Simulation summary

## 1T-Li₂NiO₂, spins up-up-down
SOGGA results
magnetization M: 0.13 μB per atom

## URh₂Si₂ (space group #139), +2.4% biaxial strain in the (110) plane
optB86b-vdW results
magnetization M: 0.00 μB per atom

## cubic KMnCl₃, -3% biaxial strain in the (111) plane
r²SCAN+rVV10 results
magnetization M: 0.00 μB per atom

## RbCo₃O₆ (space group #12), +2% biaxial strain in the (010) plane
BEEF-vdW results
magnetization M: 0.20 μB per atom

## FeTeCl7 (space group P1)
r²SCAN+D3(BJ) results
magnetization M: 0.56 μB per atom

## Fe₄CoSn₂ (space group #166), at 12 GPa
r2SCAN meta-GGA results
magnetization M: 1.60 μB per atom

## Fe6In2SnSb (space group P-6m2)
GAM results
magnetization M: 1.55 μB per atom

## PbFe₄As₁₀O₂₂ (space group #2), -1% biaxial strain in the (001) plane
rVV10 results
remark: not the ground state
magnetization M: 0.54 μB per atom